| Compound | Symmetry | Theory | Gd-projected mean phonon frequency [1/cm] | Bi-projected mean phonon frequency [1/cm] | O-projected mean phonon frequency [1/cm] | Cl-projected mean phonon frequency [1/cm] |
|---|---|---|---|---|---|---|
| Bi2ClGdO4 | P4/mmm | r2SCAN | 132 | 114 | 389 | 113 |